First-principles data

Within MACE-MPA-0 (machine-learned potential), KLaTe2 (R-3m) (+2% uniaxial strain along [1-100]) is found to have an E_strained − E_unstrained of 2.247 meV atom⁻¹ and a uniaxial stress σ (positive in tension) of 0.909 GPa.

Within GGA-PBE, LiInTe2 (P3m1) (+2.25% biaxial strain in the (0001) plane) is found to have an E_strained − E_unstrained of 6.201 meV atom⁻¹ and a direction-averaged in-plane stress σ_ip (positive for tension) of 1.133 GPa.

Within MACE-MPA-0+D3(BJ) (machine-learned potential), BiTe (P-3m1) (+4.5% shear strain between [0001] and [1-100]) is found to have an E_strained − E_unstrained of 5.954 meV atom⁻¹ and a shearing stress (τ) of 1.246 GPa.

ordered Mg0.5Hg0.5Se (R3m) (-0.8% biaxial strain in the (0001) plane) was studied in vdW-DF-C09, where its E_strained − E_unstrained equals 0.852 meV atom⁻¹ and its direction-averaged in-plane stress σ_ip (positive for tension) equals -0.605 GPa.

Within GGA-PBE, SnSi2Ge3 (I-4m2) (-1.5% biaxial strain in the (001) plane) is found to have an E_strained − E_unstrained of 4.247 meV atom⁻¹ and a direction-averaged in-plane stress σ_ip (positive for tension) of -1.894 GPa.

Within GFN1-xTB (tight binding), ordered AlP0.75As0.25 (Cm) (+3.6% biaxial strain in the (001) plane, other dimensions held) is found to have an E_strained − E_unstrained of 24.92 meV atom⁻¹ and a direction-averaged in-plane stress σ_ip (positive for tension) of 4.778 GPa.

Within PET-OMAD-S (machine-learned potential), HfSi2N4 (Cc) (-3.6% uniaxial strain along [100]) is found to have an E_strained − E_unstrained of 11.95 meV atom⁻¹ and a uniaxial stress σ (positive in tension) of -9.996 GPa.

Bi2Mg2Eu (P-3m1) (+0.8% biaxial strain in the (0001) plane) was studied in MACE-MPA-0 (machine-learned potential), where its E_strained − E_unstrained equals 0.848 meV atom⁻¹ and its direction-averaged in-plane stress σ_ip (positive for tension) equals 0.526 GPa.

Within MEAM (force field), Ni4Co2FeMn (Pmm2) (+1% uniaxial strain along [001], other dimensions held) is found to have an E_strained − E_unstrained of 0.935 meV atom⁻¹ and a uniaxial stress σ (positive in tension) of 2.635 GPa.

Sr2TiRuO6 (P4/mmm) (+0.8% biaxial strain in the (001) plane) was studied in PET-OMat-S (machine-learned potential), where its E_strained − E_unstrained equals 1.559 meV atom⁻¹ and its direction-averaged in-plane stress σ_ip (positive for tension) equals 2.486 GPa.

AlGa5In2N8 (P3m1) (+1.6% biaxial strain in the (0001) plane) was studied in GFN1-xTB (tight binding), where its E_strained − E_unstrained equals 3.917 meV atom⁻¹ and its direction-averaged in-plane stress σ_ip (positive for tension) equals 2.753 GPa.

ordered Mg0.5Zn0.5Se (P3m1) (+1.5% uniaxial strain along [0001]) was studied in SevenNet-l3i5 (machine-learned potential), where its E_strained − E_unstrained equals 1.250 meV atom⁻¹ and its uniaxial stress σ (positive in tension) equals 1.063 GPa.

delta′-NbN (P6_3/mmc) (+3% biaxial strain in the (0001) plane) was studied in PET-OMat-S (machine-learned potential), where its E_strained − E_unstrained equals 37.60 meV atom⁻¹ and its direction-averaged in-plane stress σ_ip (positive for tension) equals 17.59 GPa.

Within PET-MAD-S 1.6 (machine-learned potential), RuGe2 (Cmce) (+2% biaxial strain in the (001) plane, other dimensions held) is found to have an E_strained − E_unstrained of 11.76 meV atom⁻¹ and a direction-averaged in-plane stress σ_ip (positive for tension) of 5.674 GPa.

BN (Fmm2) (+2% uniaxial strain along [010], other dimensions held) was studied in rev-vdW-DF2, where its E_strained − E_unstrained equals 0.208 meV atom⁻¹ and its uniaxial stress σ (positive in tension) equals 0.634 GPa.

GaInPAs (R3m) (+1.2% biaxial strain in the (0001) plane) was studied in PET-MAD-S 1.6 (machine-learned potential), where its E_strained − E_unstrained equals 2.772 meV atom⁻¹ and its direction-averaged in-plane stress σ_ip (positive for tension) equals 1.508 GPa.

LaLuO3 (P3m1) (-0.75% uniaxial strain along [11-20]) was studied in GGA-PBEsol, where its E_strained − E_unstrained equals 0.031 meV atom⁻¹ and its uniaxial stress σ (positive in tension) equals -0.109 GPa.

ordered Hf0.25Zr0.75O2 (C222) (+1.5% biaxial strain in the (100) plane) was studied in MACE-MPA-0 (machine-learned potential), where its E_strained − E_unstrained equals 3.582 meV atom⁻¹ and its direction-averaged in-plane stress σ_ip (positive for tension) equals 2.561 GPa.

SnPb4Se5 (I4/mmm) (+2.4% biaxial strain in the (001) plane) was studied in GGA-PBEsol, where its E_strained − E_unstrained equals 13.45 meV atom⁻¹ and its direction-averaged in-plane stress σ_ip (positive for tension) equals 3.038 GPa.

TlSe-type InTlS2 (I4/mcm) (+1.5% shear strain between [001] and [100]) was studied in GGA-PBEsol, where its E_strained − E_unstrained equals 0.186 meV atom⁻¹ and its shearing stress (τ) equals 0.162 GPa.

Within PET-OMat-S (machine-learned potential), cubic perovskite TiBaO3 (+1% biaxial strain in the (001) plane) is found to have an E_strained − E_unstrained of 2.386 meV atom⁻¹ and a direction-averaged in-plane stress σ_ip (positive for tension) of 2.862 GPa.

D019 Ti3Ga (P63/mmc) (+1.5% uniaxial strain along [11-20], other dimensions held) was studied in r2SCAN meta-GGA, where its E_strained − E_unstrained equals 1.991 meV atom⁻¹ and its uniaxial stress σ (positive in tension) equals 2.700 GPa.

ordered AlP0.5Sb0.5 (P-4m2) (+3.6% shear strain between [110] and [001]) was studied in GGA-PBEsol, where its E_strained − E_unstrained equals 4.430 meV atom⁻¹ and its shearing stress (τ) equals 1.607 GPa.

Within PET-OMat-S (machine-learned potential), InGaAl2N4 (Pm) (+4.5% shear strain between [001] and [010]) is found to have an E_strained − E_unstrained of 7.140 meV atom⁻¹ and a shearing stress (τ) of 4.159 GPa.

Within MEAM (force field), FeCo3 (Cmmm) (+2.4% biaxial strain in the (001) plane, other dimensions held) is found to have an E_strained − E_unstrained of 17.87 meV atom⁻¹ and a direction-averaged in-plane stress σ_ip (positive for tension) of 10.67 GPa.

Within SevenNet-l3i5 (machine-learned potential), Pb2BaAs2O8 (P1) (+2% biaxial strain in the (010) plane) is found to have an E_strained − E_unstrained of 3.079 meV atom⁻¹ and a direction-averaged in-plane stress σ_ip (positive for tension) of 1.437 GPa.

Sn2GeSi7 (Cm) (+1% biaxial strain in the (010) plane) was studied in PET-OMat-S (machine-learned potential), where its E_strained − E_unstrained equals 2.137 meV atom⁻¹ and its direction-averaged in-plane stress σ_ip (positive for tension) equals 1.482 GPa.

Within GGA-PBE, LaCsS2 (R-3m) (+3% biaxial strain in the (0001) plane, other dimensions held) is found to have an E_strained − E_unstrained of 14.79 meV atom⁻¹ and a direction-averaged in-plane stress σ_ip (positive for tension) of 2.461 GPa.

ZrHfSrBaO6 (R-3m) (+1% uniaxial strain along [1-100]) was studied in PET-MAD-S 1.6 (machine-learned potential), where its E_strained − E_unstrained equals 1.007 meV atom⁻¹ and its uniaxial stress σ (positive in tension) equals 2.269 GPa.

Within GGA-PBE, PbGeC2 (P-4m2) (+2% uniaxial strain along [110]) is found to have an E_strained − E_unstrained of 2.975 meV atom⁻¹ and a uniaxial stress σ (positive in tension) of 3.071 GPa.

AlB3As4 (P-43m) (-1.5% biaxial strain in the (001) plane) was studied in HSE06 hybrid DFT (remark: doubtful: it includes the strain energy of another functional's geometry), where its E_strained − E_unstrained equals 9.022 meV atom⁻¹.

GeSi4C5 (I-4) (-2% uniaxial strain along [110]) was studied in PET-MAD-S 1.6+D3(BJ) (machine-learned potential), where its E_strained − E_unstrained equals 4.782 meV atom⁻¹ and its uniaxial stress σ (positive in tension) equals -7.288 GPa.